Sm2FeRh5B2(1 1 1) slab (space group P4/mbm) by r²SCAN => surface energy 1.67 J/m2
ZrOsIrAl(1 0 0) slab (space group F-43m) by r²SCAN => surface energy 2.74 J/m2
Ni11Ge3S2(0 0 1) slab (space group I4/mmm) by r²SCAN+rVV10 => surface energy 0.25 J/m2
Y2RuIr3 (space group R-3m), (01-15) surface by r²SCAN => surface energy 2.11 J/m2
Fe2Co4PdPt8Al(1 1 2) slab (space group P4/mmm) by r²SCAN => surface energy 2.05 J/m2
NbV3O10(0 0 1) slab (space group P21) by r²SCAN => surface energy 0.43 J/m2
K3Pd8Hg(10-11) slab (space group R3m) by r²SCAN+rVV10 => surface energy 0.96 J/m2
CoAl3(0 1 0) slab (space group C2/m), NM calculation by r²SCAN => surface energy 1.68 J/m2
Zr2Ni3Si5 (space group Ibam), (130) surface, no spin by r²SCAN => surface energy 1.54 J/m2
Y2AlSi2(0 1 1) slab (space group Immm) by r²SCAN => surface energy 1.27 J/m2
LaNi4Ru(1 0 0) slab (space group Cmmm) by r²SCAN => surface energy 1.90 J/m2
Fe3Ni3In2N2(0001) slab (space group R-3m) by r²SCAN => surface energy 1.36 J/m2
YHfAg6(0 0 1) slab (space group P4mm) by r²SCAN => surface energy 0.99 J/m2
AuHf2(PO4)3(01-12) slab (space group R-3c) by r²SCAN => surface energy 0.66 J/m2
La5Sc3Ti3O18(0 1 -1) slab (space group P-1) by r²SCAN => surface energy 1.29 J/m2
CsGaSe2 (space group C2/m), (001) surface by r²SCAN+rVV10 (remark: perhaps lowered by a distortion) => surface energy 0.16 J/m2
V6TcRu (space group I4/mmm), (116) surface by r²SCAN => surface energy 3.24 J/m2
Ni2MnIn(1 1 1) slab (space group Fm-3m) by r²SCAN => surface energy 1.74 J/m2
CuAl3PN5 (space group P21), (102) surface by r²SCAN => surface energy 1.96 J/m2
PrRuGe2 (space group Cmcm), (021) surface by r²SCAN => surface energy 1.18 J/m2
Tl4AlBr3Cl4(31-40) slab (space group P63) by r²SCAN+rVV10 => surface energy 0.17 J/m2
HfZr2(1 1 2) slab (space group Cmcm) by r²SCAN => surface energy 2.01 J/m2
Pt7Cu2(0001) slab (space group P-31m) by r²SCAN => surface energy 1.30 J/m2
Zr4BN3(1 0 0) slab (space group Pm-3m) by r²SCAN => surface energy 1.56 J/m2
PrPdGa2(1 3 1) slab (space group Cmcm) by r²SCAN => surface energy 1.14 J/m2
Sc5AgIn2(1 0 0) slab (space group Cmmm) by r²SCAN => surface energy 1.16 J/m2
Hf3Ta2Si3B(10-10) slab (space group P63/mcm) by r²SCAN => surface energy 2.23 J/m2
La4Si4O13(1 0 -2) slab (space group P-1) by r²SCAN => surface energy 0.90 J/m2
CaO (space group P63/mmc), (0001) surface by r²SCAN => surface energy 0.70 J/m2; vs lab value: CaO (Fm-3m): mean surface energy 1.31 J/m² (heat of solution)
Sc3Cu5(0 0 1) slab (space group P4/mmm) by r²SCAN => surface energy 1.71 J/m2
LiBiO3(1 0 3) slab (space group Pnna) by r²SCAN => surface energy 0.96 J/m2
Be4PoTe3(1 0 0) slab (space group Pmn21) by r²SCAN+rVV10 => surface energy 0.50 J/m2